crystal  symmetry  theory  result
Cd2Al4S7O  R3m  r2SCAN  directional harmonic mean hole mass ⟨1/m_h*⟩⁻¹ 0.811 m_0; mixing energy relative to CdAl2O4 and CdAl2S4 in the Fd-3m structure 90.48 meV per atom
magnesium phosphide (Mg3P2)  Pn-3m  PW91  directional harmonic mean hole mass ⟨1/m_h*⟩⁻¹ 0.635 m_0
InAlO3  R3c  RPBE  directional harmonic mean hole mass ⟨1/m_h*⟩⁻¹ 2.687 m_0
HfZrTiGeO8  I-4  PBEsol  directional harmonic mean hole mass ⟨1/m_h*⟩⁻¹ 2.027 m_0